Calculated properties

LDA run on Hf-Fe-Al compound HfFe₄Al₈ (I4/mmm, tetragonal), P = 5 GPa finished: density of states within about 0.4 eV of the Fermi level = 0.565 states/eV per atom, spin polarisation near the Fermi level = -6.41 %, largest spin moment on one atom = 1.068 μB, magnetocrystalline anisotropy (positive for an easy axis) = -0.128 meV/atom, magnetocrystalline anisotropy per volume (positive for an easy axis) = -1.591 MJ/m³, orbital moment of the most magnetic element = 0.026 μB
r²SCAN run on cobalt nickel aluminum silicide CoNiAlSi₂ (P2/c, monoclinic) finished: density of states within about 0.4 eV of the Fermi level = 0.207 states/eV per atom
HSE06 run on Nb-W-Al compound NbWAl₁₀ (P312, trigonal) finished: density of states within about 0.4 eV of the Fermi level = 0.242 states/eV per atom, shear modulus (Hill average) = 97.72 GPa, Young's modulus (Hill average) = 233.0 GPa, elastic constant C11 = 244.9 GPa, elastic constant C12 = 63.79 GPa, elastic constant C13 = 61.44 GPa
HLE17 run on Zr-Ir-Cu-Al compound ZrIrCuAl (P4̄3m, cubic) finished: density of states within about 0.4 eV of the Fermi level = 0.647 states/eV per atom
PBEsol run on Y-Sc-Pt-Ag compound Y₃ScPt₄Ag₄ (Cm, monoclinic), uniaxial strain ∥ [100]: +1.2% finished: density of states within about 0.4 eV of the Fermi level = 0.482 states/eV per atom, energy relative to the unstrained cell = 0.903 meV/atom, uniaxial stress, positive in tension = 1.151 GPa
r²SCAN+D3(BJ) run on NbSn₃SSe₇ (P3m1, trigonal) finished: density of states within about 0.4 eV of the Fermi level = 0.207 states/eV per atom, shear modulus (Hill average) = 22.41 GPa, Young's modulus (Hill average) = 55.51 GPa, elastic constant C11 = 122.3 GPa, elastic constant C12 = 31.76 GPa, elastic constant C13 = 11.68 GPa
HSE12s run on VMoB3 (Amm2), Amm2 order with 39% unlike pairs finished: density of states within about 0.4 eV of the Fermi level = 0.295 states/eV per atom
PBEsol run on Pt-Ni compound Pt₇Ni₂ (P3̄1m, trigonal), AFM, alternating (112̄0) planes finished: density of states within about 0.4 eV of the Fermi level = 1.557 states/eV per atom, largest spin moment on one atom = 0.674 μB, energy relative to the ferromagnetic start = 23.68 meV per Ni atom
r²SCAN+rVV10 run on Mo-Ir-Pt-Al compound Mo₃IrPtAl₃ (P3, trigonal), P3 ordering, 50% unlike pairs finished: density of states within about 0.4 eV of the Fermi level = 0.755 states/eV per atom, energy relative to the R3 order = -3.942 meV/atom
PBEsol run on W2Ni2AgAu (Imma), on the lattice of W2Pt2AgAu finished: density of states within about 0.4 eV of the Fermi level = 0.549 states/eV per atom
LDA run on Mg-In-Hf-Co compound Mg₃InHf₄Co₆ (Pm, monoclinic) (remark: doubtful: the average over energy may be far from the value at the Fermi level itself, and can even change the other way) finished: density of states within about 0.4 eV of the Fermi level = 0.821 states/eV per atom
PBEsol run on Fe-Ru-Ni compound Fe₃RuNi₈ (C2/m, monoclinic) finished: density of states within about 0.4 eV of the Fermi level = 1.056 states/eV per atom, spin polarisation near the Fermi level = -28.58 %, largest spin moment on one atom = 2.771 μB
LDA run on Ni₂BiSbAs₂ (P2₁, monoclinic), lattice fixed to that of Pt₂BiSbAs₂ finished: density of states within about 0.4 eV of the Fermi level = 0.550 states/eV per atom
r²SCAN run on Sc3SnO2 (P63/mmc), +1.5% shear strain between [0001] and [1-100] finished: density of states within about 0.4 eV of the Fermi level = 0.460 states/eV per atom, energy relative to the unstrained cell = 0.870 meV/atom, shear stress = 1.272 GPa
WC run on Sn₃Pb₃C₄Ge₂ (Pmm2, orthorhombic), uniaxial strain ∥ [100]: -3% finished: density of states within about 0.4 eV of the Fermi level = 0.170 states/eV per atom
r²SCAN run on Zr-Ta-Fe compound ZrTa₂Fe₃ (P4/mmm, tetragonal), AFM, alternating (100) planes finished: density of states within about 0.4 eV of the Fermi level = 0.728 states/eV per atom, largest spin moment on one atom = 1.547 μB, energy relative to the ferromagnetic start = -1.23 meV per Fe atom